Computed values

With r²SCAN, we obtain for SnPt6Pd12 [R-3] an unscreened plasma frequency of 3.07 eV, a v_F,rms of 1.94 ×10⁵ m/s, a bulk resistivity × electron mean free path of 12.2 ×10⁻¹⁶ Ω m², a minimum unscreened plasma frequency of 3.01 eV, a Drude plasma energy (maximum over directions) of 3.09 eV and a figure of merit ρλ along the optimal transport axis of 12.2 ×10⁻¹⁶ Ω m². Calculations on AuCu2Pt [Cmmm] with r²SCAN yield an unscreened plasma frequency of 6.32 eV, a v_F,rms of 8.63 ×10⁵ m/s, a bulk resistivity × electron mean free path of 10.9 ×10⁻¹⁶ Ω m², a minimum unscreened plasma frequency of 6.08 eV, a Drude plasma energy (maximum over directions) of 6.56 eV and a figure of merit ρλ along the optimal transport axis of 10.2 ×10⁻¹⁶ Ω m². Calculations on PtAuZn6 [R-3m] with r²SCAN yield an unscreened plasma frequency of 8.48 eV, a v_F,rms of 13.6 ×10⁵ m/s, a bulk resistivity × electron mean free path of 9.40 ×10⁻¹⁶ Ω m², a minimum unscreened plasma frequency of 8.22 eV, a Drude plasma energy (maximum over directions) of 8.61 eV and a figure of merit ρλ along the optimal transport axis of 9.07 ×10⁻¹⁶ Ω m². Calculations on TaAg2Br8 [P2/m] with r²SCAN+rVV10 yield an unscreened plasma frequency of 1.69 eV, a v_F,rms of 4.83 ×10⁵ m/s, a bulk resistivity × electron mean free path of 83.6 ×10⁻¹⁶ Ω m², a minimum unscreened plasma frequency of 0.35 eV, a Drude plasma energy (maximum over directions) of 2.86 eV and a figure of merit ρλ along the optimal transport axis of 29.2 ×10⁻¹⁶ Ω m². Calculations on Mn2CsGeI8 [C2/m] with r²SCAN+U+rVV10 yield an unscreened plasma frequency of 0.26 eV, a v_F,rms of 1.10 ×10⁵ m/s, a bulk resistivity × electron mean free path of 837 ×10⁻¹⁶ Ω m², a minimum unscreened plasma frequency of 0.16 eV, a Drude plasma energy (maximum over directions) of 0.33 eV and a figure of merit ρλ along the optimal transport axis of 592 ×10⁻¹⁶ Ω m². Calculations on Al5Cu5Ba2 [Amm2] with r²SCAN yield an unscreened plasma frequency of 2.74 eV, a v_F,rms of 4.16 ×10⁵ m/s, a bulk resistivity × electron mean free path of 29.0 ×10⁻¹⁶ Ω m², a minimum unscreened plasma frequency of 2.60 eV, a Drude plasma energy (maximum over directions) of 2.82 eV and a figure of merit ρλ along the optimal transport axis of 27.8 ×10⁻¹⁶ Ω m². Calculations on Fe2B7 [Pbam] with r²SCAN yield an unscreened plasma frequency of 1.43 eV, a v_F,rms of 1.78 ×10⁵ m/s, a bulk resistivity × electron mean free path of 47.2 ×10⁻¹⁶ Ω m², a minimum unscreened plasma frequency of 1.01 eV, a Drude plasma energy (maximum over directions) of 1.62 eV and a figure of merit ρλ along the optimal transport axis of 35.6 ×10⁻¹⁶ Ω m². Calculations on TaPdB [Cmcm] with r²SCAN yield an unscreened plasma frequency of 4.64 eV, a v_F,rms of 5.50 ×10⁵ m/s, a bulk resistivity × electron mean free path of 13.8 ×10⁻¹⁶ Ω m², a minimum unscreened plasma frequency of 2.78 eV, a Drude plasma energy (maximum over directions) of 5.40 eV and a figure of merit ρλ along the optimal transport axis of 10.5 ×10⁻¹⁶ Ω m². Calculations on Ni2CaSr [Amm2] with r²SCAN yield an unscreened plasma frequency of 3.09 eV, a v_F,rms of 3.99 ×10⁵ m/s, a bulk resistivity × electron mean free path of 21.9 ×10⁻¹⁶ Ω m², a minimum unscreened plasma frequency of 2.47 eV, a Drude plasma energy (maximum over directions) of 3.68 eV and a figure of merit ρλ along the optimal transport axis of 13.8 ×10⁻¹⁶ Ω m². With r²SCAN, we obtain for ZnMg3Li6 [P2_1/m] an unscreened plasma frequency of 5.44 eV, a v_F,rms of 7.42 ×10⁵ m/s, a bulk resistivity × electron mean free path of 13.2 ×10⁻¹⁶ Ω m², a minimum unscreened plasma frequency of 4.98 eV, a Drude plasma energy (maximum over directions) of 5.91 eV and a figure of merit ρλ along the optimal transport axis of 11.3 ×10⁻¹⁶ Ω m². With r²SCAN+rVV10, we obtain for GaMnSr2Se5 [Cmc2_1] an unscreened plasma frequency of 1.25 eV, a v_F,rms of 1.95 ×10⁵ m/s, a bulk resistivity × electron mean free path of 69.0 ×10⁻¹⁶ Ω m², a minimum unscreened plasma frequency of 0.99 eV, a Drude plasma energy (maximum over directions) of 1.46 eV and a figure of merit ρλ along the optimal transport axis of 50.7 ×10⁻¹⁶ Ω m². Calculations on Pd3CoSc4 [P4/mmm] with r²SCAN yield an unscreened plasma frequency of 4.66 eV, a v_F,rms of 5.21 ×10⁵ m/s, a bulk resistivity × electron mean free path of 13.0 ×10⁻¹⁶ Ω m², a minimum unscreened plasma frequency of 2.25 eV, a Drude plasma energy (maximum over directions) of 5.48 eV and a figure of merit ρλ along the optimal transport axis of 9.88 ×10⁻¹⁶ Ω m². With r²SCAN, we obtain for Rh4TiY2As3 [P-4m2] an unscreened plasma frequency of 2.05 eV, a v_F,rms of 2.20 ×10⁵ m/s, a bulk resistivity × electron mean free path of 28.0 ×10⁻¹⁶ Ω m², a minimum unscreened plasma frequency of 2.00 eV, a Drude plasma energy (maximum over directions) of 2.08 eV and a figure of merit ρλ along the optimal transport axis of 27.8 ×10⁻¹⁶ Ω m². With r²SCAN, we obtain for Zn3PtLa2Ge4 [P-4m2] an unscreened plasma frequency of 3.92 eV, a v_F,rms of 6.01 ×10⁵ m/s, a bulk resistivity × electron mean free path of 22.2 ×10⁻¹⁶ Ω m², a minimum unscreened plasma frequency of 2.05 eV, a Drude plasma energy (maximum over directions) of 4.58 eV and a figure of merit ρλ along the optimal transport axis of 17.1 ×10⁻¹⁶ Ω m². With r²SCAN, we obtain for Ga5InCu [P4/mmm] an unscreened plasma frequency of 9.02 eV, a v_F,rms of 12.3 ×10⁵ m/s, a bulk resistivity × electron mean free path of 7.82 ×10⁻¹⁶ Ω m², a minimum unscreened plasma frequency of 8.57 eV, a Drude plasma energy (maximum over directions) of 9.24 eV and a figure of merit ρλ along the optimal transport axis of 7.46 ×10⁻¹⁶ Ω m². With r²SCAN, we obtain for Pd3Pt2In2 [C2/m] an unscreened plasma frequency of 5.20 eV, a v_F,rms of 6.49 ×10⁵ m/s, a bulk resistivity × electron mean free path of 12.8 ×10⁻¹⁶ Ω m², a minimum unscreened plasma frequency of 4.40 eV, a Drude plasma energy (maximum over directions) of 6.07 eV and a figure of merit ρλ along the optimal transport axis of 9.99 ×10⁻¹⁶ Ω m².